Computed values

Crystal; Space group; Functional; Result
rock-salt LaAs; Fm-3m; HSE06 + SOC; "electrical conductivity per relaxation time σ/τ of the undoped material at 300 K 8.9 ×10¹⁸ per Ω m s; electrical conductivity per relaxation time σ/τ of the undoped material at 600 K 12 ×10¹⁸ per Ω m s; electrical conductivity per relaxation time σ/τ of the undoped material at 900 K 16 ×10¹⁸ per Ω m s"
GaS3Sb; Pnma; r2SCAN + SOC; electrical conductivity per relaxation time σ/τ of the undoped material at 900 K 0.00039 ×10¹⁸ per Ω m s
Cu3PSe4; I-42m; HSE06 + SOC; "intrinsic σ/τ along the a axis at 600 K 0.0012 ×10¹⁸ per Ω m s; intrinsic σ/τ along the a axis at 900 K 0.042 ×10¹⁸ per Ω m s; intrinsic σ/τ along c at 600 K 0.00095 ×10¹⁸ per Ω m s; intrinsic σ/τ along c at 900 K 0.032 ×10¹⁸ per Ω m s"
RbAuBr3; C2/m; HSE06 + SOC; "electrical conductivity per relaxation time σ/τ of the undoped material at 600 K 0.0078 ×10¹⁸ per Ω m s; electrical conductivity per relaxation time σ/τ of the undoped material at 900 K 0.15 ×10¹⁸ per Ω m s"